DFT results

At the a mean-field microkinetic model on optB88-vdW//rev-vdW-DF2 (worse than guessing on published processes) level, thermal ALD of PtSi on Si-terminated PtSi(011) (axes b < a < c) from Pt(acac)2, then SiHCl3, then H2 (doses: 10 Pa for 2 s then 100 Pa for 10 s then 100 Pa for 10 s, with 5 s purges, acac: acetylacetonate) (remark: this model missed its lab check; the model has no sink for the precursor's carbon, so any that stays limits growth; saturation is unsure, as dense layers rebuild the surface; no growth of PtSi, with solid SiO2 favoured; that may be false, as this functional puts deposition too far uphill) shows a net Pt gain per ALD cycle at a substrate temperature of 100 °C of 0.00 atoms/nm², a net Si gain per ALD cycle at a substrate temperature of 100 °C of 0.00 atoms/nm², a net Pt gain per ALD cycle at a substrate temperature of 300 °C of 0.00 atoms/nm² and a net Si gain per ALD cycle at a substrate temperature of 300 °C of 0.00 atoms/nm².